Calculated properties

Sr₃PbH₂ in #63 / DFT (PBEsol) / minimum optical phonon frequency ω_min at the Γ point (imaginary modes negative) 30.70 cm^-1
C₆Al₂Cl₁₀N₂S₄ in #2, at p = 0.5 GPa / GLLB-SC (remark: doubtful) / direction-averaged hole mass mh (harmonic mean) 4.117 m₀
body-centered tetragonal In, +1% uniaxial deformation along [001] / r2SCAN meta-GGA / density of states within about 0.2 eV of the Fermi energy 0.393 states/eV per atom / mean Fermi velocity ⟨vF⟩ 16.58 10⁵ m/s
Ti₂Se in #194 / r2SCAN meta-GGA / cell length a 3.284 Å / lattice parameter c 11.27 Å / mass per unit volume 5.513 g/cm3 / mean distance to the closest neighbouring atom 2.592 Å
CdScAlSe₂Te₂ in #5 / r2SCAN meta-GGA / CBM effective mass 0.53 m₀
MnFeCo₂As₂ in #26 / DFT (PBEsol) / total magnetic moment per atom 0.9 μ_B/atom
PtNi3S6 in R3 / HSE03 / density of states within about 0.4 eV of the Fermi energy 0.476 states/eV per atom
Rb₂Li₂ZrSe₄ in #21 / DFT (PBEsol) (remark: without LO-TO splitting) / maximum zone-center phonon frequency (no LO-TO splitting) 424 cm^-1